We ran rigid-ion Morse (force field) on monoclinic SrZrO$_3$ (001) (C2/c) (t$_{film}$ = 11.1 Å) and found that its specific surface energy is 1.37 J m-2.